Computed values

We ran DFT (PBEsol) on LaPrZn6Si4 (P6/mmm) (remark: doubtful: the cell and its end members may not have kept one structure) and found that its mixing energy relative to LaZn3Si2 and PrZn3Si2 in the P6/mmm structure is 3.419 meV per atom.